HSE12s gives Sn2Ge2RuP4 (P1) a bulk modulus K of 103 GPa.
PET-MAD-S 1.6 (machine-learned potential) predicts that tetragonal ScYPt2 (P4/mmm, tetragonal) has a Hill-averaged shear modulus G_H of 35.22 GPa, a polycrystalline Young's modulus (Hill) of 95.15 GPa, an elastic modulus C11 of 139.8 GPa, an elastic modulus C12 of 82.80 GPa, an elastic modulus C13 of 89.91 GPa and an elastic modulus C33 of 155.2 GPa.